Simulation summary

* rhombohedral LiPdBa$_{2}$ in R3m, #160: HSE06 D(E) averaged from about 0.2 eV below to about 0.2 eV above E$_{F}$ 0.896 states/eV per atom, average band velocity magnitude at E$_{F}$ 3.026 10⁵ m/s
* cubic PdSrF$_{6}$ in Fm-3m, #225: HSE06 density ρ 3.209 g/cm³, mean nearest-neighbor separation 1.962 angstrom, lattice constant a 8.607 angstrom, Sr-site bond length averaged over the 6 nearest neighbours 2.405 angstrom
* SrCuSn in P4/nmm: r2SCAN electron-phonon resistivity at 300 K 30 μΩ·cm
* trigonal Zn$_{2}$BePbS$_{4}$ in P3m1, #156: r2SCAN (remark: without LO-TO splitting) top zone-centre optical mode 519 cm⁻¹
* tetragonal In$_{4}$CuAg in P4/mmm, #123: r2SCAN+D3(BJ) D(E) averaged from about 0.2 eV below to about 0.2 eV above E$_{F}$ 0.327 states/eV per atom
* tetragonal SnZn$_{2}$SiP$_{4}$ in I-4, #82: BLYP orientationally averaged effective hole mass (harmonic average) 0.193 m_0
* trigonal SnTaZrS$_{6}$ in P3m1, #156, constrained to the ZrTaSnSe$_{6}$ lattice: r2SCAN D(E) averaged from about 0.2 eV below to about 0.2 eV above E$_{F}$ 0.308 states/eV per atom
* orthorhombic HfF$_{4}$ in Fdd2, #43: HSE06 computed electronic band gap 9.1 eV
* W2Mo in Cmmm: r2SCAN D(E) averaged from about 0.2 eV below to about 0.2 eV above E$_{F}$ 0.446 states/eV per atom
* 2H delafossite AlCuO$_{2}$, (11-20) biaxial strain, ε$_{∥}$ = -3.6%, ε$_{⊥}$ = 0: PBEsol E$_{strained}$ − E$_{unstrained}$ 47.53 meV per atom, ⟨σ$_{∥}$⟩ (tension positive) -23.31 GPa
* rhombohedral BiTlTe$_{2}$ in R3m, #160: HSE06 lattice constant a 4.484 angstrom, c 24.80 angstrom, density ρ 7.713 g/cm³, mean nearest-neighbor separation 3.202 angstrom; vs experiment: BiTlTe2 (R-3m): density 8.06 g/cm³
* tetragonal RhNb$_{4}$ in I4/m, #87: LDA D(E) averaged from about 0.2 eV below to about 0.2 eV above E$_{F}$ 0.717 states/eV per atom
* AlNiP in P63/mmc, on the lattice of MgNiP: LDA (VWN) D(E) averaged from about 0.2 eV below to about 0.2 eV above E$_{F}$ 0.520 states/eV per atom, largest local magnetic moment (spin contribution) 0.000 Bohr magnetons
* tetragonal GaPdRuZr in I-4m2, #119: HSE06 B$_{0}$ 187 GPa
* rhombohedral Zn$_{2}$CuBa in R-3m, #166: r2SCAN mean atomic volume 23 A^3/atom
* InGaAl3N5 in Imm2: PBEsol long-wavelength refractive index n$_{∞}$ averaged over polarisation directions 2.356